lanthanum manganese oxide LaMnO4 [#141] by DFT (PBE) => net magnetic moment μ 0.00 μB/atom
Lu4BiO4Br [#74] by DD-r2SCANH with spin-orbit coupling => calculated band gap Eg 1.74 eV
Tl3SbO3 [#157] by rev-vdW-DF2 => average volume per atom 25.6 Å³ per atom
potassium hexafluorotantalate [#225] by r2SCAN meta-GGA => high-frequency dielectric constant ε∞ (r2SCAN) 1.68
sodium iron oxide Na3Fe2O5 [#2] by r2SCAN+U => maximum magnetic moment on an individual atom 3.95 μ_B, spontaneous magnetization 0.53 T, E(lowest non-FM order) − E(FM) -20.9 meV per magnetic atom
Pb2Bi2Te4S [#164] by r2SCAN+rVV10 => average volume per atom 32.8 Å³ per atom
TlCaZrF7 [Cmcm] by G0W0@r2SCAN, before the exciton => calculated Eg (G0W0, no excitonic correction) 8.85 eV
gold gallium telluride AuGaTe2 [#122] by r2SCAN meta-GGA => density 7.20 g/cm^3, atomization energy per atom 2.97 eV atom⁻¹